DFT results

Formula; Space group; Case; Theory; Result
epsilon-TiH2; I4/mmm; at 7.5 GPa; DFT-PBEsol; "resistivity–mean free path product in the basal plane 15.78 10⁻¹⁶ Ω m²; c-axis resistivity–mean free path product 13.61 10⁻¹⁶ Ω m²"
OsO2 (osmium dioxide); P42/mnm; biaxially strained by +3% in the (001) plane, cell otherwise fixed; DFT-r2SCAN; "c-axis resistivity–mean free path product 19.11 10⁻¹⁶ Ω m²; E_strain 35.27 meV per atom; half-trace of the in-plane stress tensor (compression negative) 16.66 GPa"